r2SCAN run on MgHgS2 (Pna2_1) finished: εs = 11.2
r2SCAN run on KNaTeO3·3H2O (P31c) finished: εs = 5.7
r2SCAN and r2SCAN+rVV10 run on Rb3BAs2 (C2/c) finished: εs = 7.8
r2SCAN run on pentacalcium fluoride triphosphate (P6_3/m) finished: εs = 9.8 [observed: static permittivity = 7.4 (apatite, single crystal, along c)]